Calculated properties

compound & space group & system & experimental value & theory & remark & result \\
\hline
BiO$_4$Sc & P$\bar{1}$ & - & - & r2SCAN+rVV10 & - & volume 13 Å³/atom \\
CuLu$_2$NaSe$_4$ & P2/m & (001) face & - & r2SCAN+rVV10 & - & surface energy 0.4 J/m2 \\
KAgF2 & P63/mmc & (11-22) surface & - & r²SCAN & - & surface energy 0.3 J/m2 \\
Bi$_2$InNb$_2$Ni$_8$ & I4/mmm & - & - & r²SCAN & - & density 9.32 g/cm³; cohesive energy 4.52 eV/atom; states at Fermi level 0.427 per eV per atom \\
rock-salt rubidium fluoride & - & - & band gap = 10.3 eV (NaCl structure) & evGW0 from r2SCAN & - & least direct gap by evGW0 10.52 eV \\
GdMg$_3$N$_3$ & P6$_3$/mmc & - & - & r²SCAN & - & density 4.83 g/cm³; energy above competing phases 51 meV/atom; cohesive energy 4.48 eV/atom \\
palladium diarsenide & Pa$\bar{3}$ & (100) face & - & RPBE & on (100), nearest to As, at a higher saddle than the lowest, with the bond at 1.33 Å & transition-state energy for splitting O2 in RPBE 0.10 eV \\
TaWFeCoGeSi & P1 & - & - & r²SCAN & - & energy of formation -0.3 eV/atom \\
SnGe2 & Pmma & - & - & r²SCAN & - & net moment 0.0 μB/atom \\
Mg$_2$RuSc$_2$ & I4/mmm & - & - & r2SCAN+rVV10 & - & volume 20 Å³/atom \\
Li2CuAs & F-43m & - & - & DD-r2SCANH with spin-orbit coupling & - & excess of the least direct gap over the band gap by DD-r2SCANH 0.00 eV \\
CNbTa$_3$ & C2/m & - & - & r²SCAN & - & net moment 0.0 μB/atom \\
CsGa$_2$O$_6$Ru & Cmcm & - & - & HSE06 & - & calculated band gap 2.5 eV \\
Ba$_4$O$_4$Rb & I4/m & compare: mixture & - & RPBE against the same mixture relaxed again & - & energy in RPBE above the mixture of its competing phases 109 meV per atom \\
Fe$_3$Gd$_4$O$_{12}$ & P$\bar{1}$ & - & - & r²SCAN & - & energy of formation -2.7 eV/atom \\
Bi$_2$Cu$_2$O$_4$Pb$_2$SeTe & Pmma & - & - & r2SCAN+rVV10 & - & net moment 0.0 μB/atom \\
ZrTaS4 & P2/m & - & - & r2SCAN+D4 & - & energy of formation -1.5 eV/atom \\
Bi$_5$Mn$_8$Ru$_6$Si$_4$ & Cmmm & - & - & r²SCAN & - & density 9.08 g/cm³; energy above competing phases 272 meV/atom; cohesive energy 4.16 eV/atom; states at Fermi level 0.51 per eV per atom \\
CoCuHfSn & F$\bar{4}$3m & - & - & r²SCAN & - & net moment 0.0 μB/atom \\
Al$_4$Cd$_2$Cr$_3$Te$_{12}$ & P$\bar{3}$m1 & (10$\bar{1}$2) face & - & r2SCAN+rVV10 & perhaps lowered by a distortion & surface energy 0.6 J/m2 \\
BaCaTe$_2$ & Fd$\bar{3}$m & - & - & r2SCAN+rVV10 & - & volume 37 Å³/atom \\
BiNa$_3$O$_5$Sr & C2/m & - & - & r2SCAN+rVV10 & - & density 5.43 g/cm³; energy above competing phases 1 meV/atom; cohesive energy 4.07 eV/atom \\
AcNaSeTe & R3m & - & - & HSE06 & - & calculated least direct gap 3.19 eV; calculated band gap with spin-orbit coupling 2.35 eV \\
Mg$_{24}$Pt$_{16}$Zn$_9$ & R3m & - & - & r²SCAN & - & energy of formation -0.7 eV/atom \\